{"formula": "ordered ReS0.5Se1.5", "sg": "P-1, #2", "case": "freestanding sheet, 1 monolayer", "xc": "PET-MAD-S 1.6+D3(BJ) (machine-learned potential)", "cleaving energy [J m-2]": 0.39}
{"formula": "Rb2CuAuCl6", "sg": "I4/mmm, #139", "xc": "HSE06", "theoretical VBM–CBM gap [eV]": 1.38}
{"formula": "K2CuBr3", "sg": "Pnma, #62", "case": "neutral vacancy on the bromine sublattice (V(Br)) (site 1 of 3), periodic cell with 48 atoms", "xc": "PBEsol", "total spin moment per cell [μB]": 1, "maximum site-projected spin moment [μB]": 0.141}
{"formula": "Ni7As2Te", "sg": "I4/mmm", "case": "(100) surface, 3.8 Å film", "xc": "r2SCAN", "average DOS within approximately ±0.2 eV of the Fermi level [states/eV per atom]": 0.757}
{"formula": "Cu2HgSiS4", "sg": "Pmn21, #31", "case": "silicon-site tin (Sn(Si)), 1 out of 4", "xc": "PBEsol", "theoretical largest gap near E_F [eV]": 0.337, "theoretical highest occupied to lowest unoccupied eigenvalue gap [eV]": 0.337}
{"formula": "MoWFe6Si4", "sg": "I4/mmm", "xc": "r2SCAN", "V/N [A^3/atom]": 11.0}
{"formula": "beta-MoGe2", "sg": "I4/mmm, #139", "xc": "HSE06", "remark": "doubtful: the average over energy may be far from the value at the Fermi level itself, and can even change the other way", "average DOS within approximately ±0.4 eV of the Fermi level [states/eV per atom]": 0.113}
{"formula": "W13Cr3", "sg": "Amm2, #38", "case": "tungsten-site hafnium (Hf(W)) (site 2 of 7), 1 out of 26", "xc": "SG4", "remark": "doubtful: it includes the strain energy of another functional's geometry", "energy of substitution [eV]": -0.05}